First-principles data

Y2C electride in R-3m, +3% shear strain between [11-20] and [1-100]
functional: DFT-LDA
theoretical band gap: 0.0 eV
expt.: unstrained Y2C (R-3m): band gap 0 eV (metallic, no gap)

InAl2P2Bi in Cm
functional: TPSSh
theoretical band gap: 1.1 eV

Hf₂SiC in P6₃/mmc, no. 194, on the lattice of Hf2SiN
functional: HSE
theoretical band gap: 0.0 eV

GaAlB₂P₄ in Pm, no. 6, -1.6% biaxial strain in the (100) plane
functional: PBE0
theoretical band gap: 1.7 eV

beta-SiC, -0.5% biaxial strain in the (111) plane
functional: HSE
theoretical band gap: 2.3 eV
expt.: unstrained SiC (3C, F-43m): band gap 2.3 eV (indirect)

CdBe₇S₅Se₃ in P3m1, no. 156
functional: rev-vdW-DF2
theoretical band gap: 1.9 eV

In2Ga2As3Sb in P3m1, -0.8% uniaxial strain along [1-100]
functional: GGA-PBEsol
theoretical band gap: 0.0 eV

Sr₂Zn₃Al₅ intermetallic in P4̄m2, no. 115
functional: HSE
theoretical band gap: 0.0 eV